Compound, Symmetry, Theory, Remark, ΔEf [eV per atom]
Zn3CdMgSe5, Imm2, PET-OMat-S (machine-learned potential), -, -0.79
Al4CoRu, R-3m, DFT (PBEsol), doubtful: it includes the strain energy of another functional's geometry, -0.28